Computed values

compound  space group  case  theory  result
La2IrCuSn4  Amm2  -  r²SCAN  reflectance (450 nm) 47 %; reflectance (550 nm) 47 %; reflectance (633 nm) 51 %; reflectance (650 nm) 52 %
RaCoTeO6  C2  -  r2SCAN+U shifted to the HSE06 gap  refractive index at 589 nm (at 13° from c) 2.06; refractive index at 589 nm (at 13° from a) 2.21; refractive index at 589 nm (along b) 2.25
Rb4PdAs2S8  P-1  -  r2SCAN+rVV10  hole mass (at 6° from b) 2.3 m_e; hole mass (at 5° from the normal to the ab plane) 6.3 m_e; hole mass (at 9° from a) 14 m_e
orthorhombic Li₅S₄Sb  Immm  121Sb Mössbauer spectrum  r²SCAN  isomer shift against InSb (Sb) -9.15 mm/s; quadrupole coupling (Sb) 1.26 mm/s; field gradient Vzz (Sb) 2.87 ×10²¹ V/m²; field gradient's asymmetry (Sb) 0.98
TaNiPtZn  F-43m  -  r²SCAN  colour CIELAB (L*) 77; colour CIELAB (a*) -1; colour CIELAB (b*) 7; colour CIELAB (C*) 7
Na2HgMnI6  R3  -  r2SCAN+U+rVV10  formation energy -0.90 eV per atom
tetragonal AlLaY  I4mm  -  r²SCAN  field gradient Vzz (Al) -1.99 ×10²¹ V/m²; field gradient's asymmetry (Al) 0.00; quadrupole coupling size (Al) 7.06 MHz; highest NQR line (Al) 2.12 MHz
tetragonal GeLa₅Si₂  I4/mcm  -  r²SCAN  states at the Fermi level per eV per atom of its element (La 5d) 0.80; states at the Fermi level per eV per atom of its element (La 4f) 0.073; states at the Fermi level per eV per atom of its element (Ge 4s) 0.021; states at the Fermi level per eV per atom of its element (Ge 4p) 0.18; states at the Fermi level per eV per atom of its element (Si 3p) 0.12
Na3LiZnTeO6  C2  -  r2SCAN + SOC  valence spin splitting 7 meV; conduction spin splitting 0.00 meV
rhombohedral Rh₂Zn₅  R-3m  -  r²SCAN  theoretical band gap 0.00 eV
monoclinic Ba₂RhZn  P2₁/m  -  r²SCAN  states at the Fermi level 0.51 per eV per atom
filled skutterudite As₁₂BaFe₄  -  -  r²SCAN  electrons per atom (filled shells, Ba 5p) 5.9; band centre from the Fermi level (filled shells, Ba 5p) -13.28 eV; electrons per atom (filled shells, Fe 3d) 7.0; band centre from the Fermi level (filled shells, Fe 3d) -1.79 eV; electrons per atom (filled shells, As 4s) 1.7; band centre from the Fermi level (filled shells, As 4s) -11.14 eV
orthorhombic Ba₂F₂S₃V  Pnma  -  r²SCAN  formation energy -2.62 eV per atom
Pb8Zr5Ti3O24  Pm  -  HSE06  theoretical band gap with spin-orbit coupling 3.35 eV
orthorhombic ordered Mg₀.₅Zn₂.₅Pt  Immm  -  r²SCAN  states at the Fermi level 0.29 per eV per atom
orthorhombic Ag₂AsK₄P  Amm2  -  HSE06  theoretical band gap 1.83 eV